DFT results

Within r2SCAN+rVV10, MgCdTeS in P3m1 is found to have a net magnetization of 0.00 μB/atom.

ytterbium aluminium garnet (Yb3Al5O12) was studied in hybrid DFT (HSE06) (remark: the magnetic order is undecided), where its net magnetization equals 0.00 μB/atom.

Within r2SCAN+rVV10, Sr2CeTi2O7 in I4/mmm (remark: the magnetic order is undecided) is found to have a net magnetization of 0.03 μB/atom.

Within rev-vdW-DF2, Ne63Cu in Fm-3m (remark: the magnetic order is undecided) is found to have a net magnetization of 0.02 μB/atom.

Within DFT (r2SCAN), Fe4CoAl5 in P4/mmm is found to have a net magnetization of 0.00 μB/atom.

Mn13Ge2 in P-1 was studied in r2SCAN+rVV10, where its net magnetization equals 0.00 μB/atom.

Within DFT (r2SCAN), Mg2ZnSeS2 in Cmc2_1 is found to have a net magnetization of 0.00 μB/atom.

Within r2SCANh, Sn7WO16 in R-3 (remark: the magnetic order is undecided) is found to have a net magnetization of 0.08 μB/atom.

Within DFT (r2SCAN), Ba2PBr in R-3m is found to have a net magnetization of 0.00 μB/atom.

Within r2SCAN+U, inverse spinel copper(II) gallate in Imma is found to have a net magnetization of 0.00 μB/atom.

potassium uranate in I4/mmm was studied in hybrid DFT (HSE06), where its net magnetization equals 0.00 μB/atom.

Ag16Cu8SbP7S32 in I-4 was studied in r2SCANh, where its net magnetization equals 0.00 μB/atom.

Ba5ScO6 in C2/m was studied in DFT (r2SCAN), where its net magnetization equals 0.00 μB/atom.

ScRuGa2 in P21/m was studied in DFT (r2SCAN), where its net magnetization equals 0.00 μB/atom.

ZrTaS4 in P2/m was studied in r2SCAN+D4, where its net magnetization equals 0.00 μB/atom.

YSi2 in P6/mmm was studied in DFT (r2SCAN), where its net magnetization equals 0.00 μB/atom.